Simulation summary

compound  symmetry  functional  remark  net spin moment [μB per atom]
tetragonal HfCu4Si2  P4_2/mnm, no. 136  r²SCAN  -  0.0
trigonal BaSr2MgSi2O8  P-3m1, no. 164  r²SCAN  -  0.0
cubic Y5Mg24  I-43m, no. 217  r²SCAN  the magnetic order is undecided  0.0
GaPSe2S2  P222  HSE06  -  0.0
orthorhombic FeAlCrO4  Imma, no. 74  HSE06  -  0.1
ordoñezite (zinc antimonate)  -  r²SCAN  -  0.0
wurtzite lithium bromide  -  r2SCANh  -  0.0
orthorhombic Zr3S  Cmcm, no. 63  r²SCAN  -  0.0
rhombohedral Cd5Te4Se  R3m, no. 160  r2SCAN+rVV10  -  0.0
orthorhombic LiCrVO4  Imma, no. 74  r2SCAN+U  the magnetic order is undecided  0.0
Sr2NiIrO6  I4/m  r²SCAN  -  0.0
tetragonal GdV2O4  I4_1/amd, no. 141  r²SCAN  -  0.0
Cr23C6-type Ni23B6  -  r²SCAN  -  0.0
trigonal NaLaMgH6  P3, no. 143  r²SCAN  -  0.0
tetragonal LiTm3In4  P4/mmm, no. 123  r²SCAN  4f moments left out; the magnetic order is undecided  0.0
trigonal strontium nitride  P-3m1, no. 164  r²SCAN  -  0.0